Calculated properties

When HfZrN2 in P4/nmm is calculated with DFT-PBE, the electronic density of states near the Fermi level (within about 0.4 eV) is 0.300 states/eV per atom.